With PBEsol, we obtain for tetragonal PbCdNa2O4 (I-4m2, no. 119) (pressure: 3 GPa) a lattice constant a of 4.610 Å, a lattice constant c of 9.460 Å, a density of 7.098 g/cm³, a mean distance to the nearest neighbour of 2.215 Å and a mean distance from the Pb site to its 6 nearest neighbours of 2.233 Å.
With PBE+D3(BJ), we obtain for InAl2N3 (Immm) (on the lattice of GaAl2N3) a hole mass (harmonic mean over directions) of 0.681 m_e.
Calculations on tetragonal Cd2K3Cl7 (I4/mmm, no. 139) (cell parameters taken from K3Mn2Cl7) with LDA yield a calculated smallest direct gap of 2.848 eV.
Calculations on hexagonal NiIr2Sr3O9 (P63/mmc, no. 194) with r2SCAN yield a largest spin moment on one atom of 1.730 μB.
With r2SCAN, we obtain for hexagonal Ag3Li (P63/mmc, no. 194) a density of 8.276 g/cm³, a mean distance to the nearest neighbour of 2.840 Å, a lattice constant a of 5.719 Å, a lattice constant c of 4.682 Å and a mean distance from the Ag site to its 12 nearest neighbours of 2.864 Å.
Calculations on monoclinic GaAgSSe (C2, no. 5) (C2-ordered) with r2SCAN yield a hole mass (harmonic mean over directions) of 0.353 m_e.
Measurements on unstrained NbC (NaCl type, Fm-3m) find a bulk modulus of 311 GPa. With PBEsol, we obtain for NbC (Fm-3m) (on the lattice of VC) a bulk modulus of 758 GPa.
With PBE+D3, we obtain for BiGaO3 (R-3c) a calculated smallest direct gap of 2.442 eV.
Calculations on tetragonal Cd2Co6CN (P4/mmm, no. 123) with SevenNet-0 (machine-learned potential) yield a lowest optical phonon at the zone centre (negative if imaginary) of 91.02 cm⁻¹.
Calculations on a nanosheet of ReWNbS6 (in-plane ε_xx = ε_yy = +1.2%) with HSE06@PBE yield an ionization potential of 5.87 eV.
With PBE, we obtain for PbSrHfTiO6 (F-43m) (remark: doubtful) a hole mass (harmonic mean over directions) of 1.490 m_e.
Calculations on CaCdCl4 (C2/m) with PBEsol+D3 (remark: without LO-TO splitting) yield a highest zone-center phonon frequency of 272 cm⁻¹.
With BLYP, we obtain for HfZrAlN3 (P3m1) (remark: doubtful: it includes the strain energy of another functional's geometry) a formation energy of -1.60 eV per atom.
With MACE-MPA-0 (machine-learned potential), we obtain for trigonal YLuO3 (P3m1, no. 156) a volume of 13.3 Å³ per atom.
Calculations on tetragonal InSc4N5 (I4/mmm, no. 139) (+1.5% (001) biaxial strain) with PBE (remark: doubtful: the gap is so narrow that the bands may be inverted) yield a hole mass (harmonic mean over directions) of 0.364 m_e.
With PBEsol, we obtain for PbF2 (Fm-3m) (-1.2% biaxial strain in the (001) plane) an energy relative to the unstrained cell of 2.063 meV/atom and a mean in-plane stress, positive in tension of -1.403 GPa.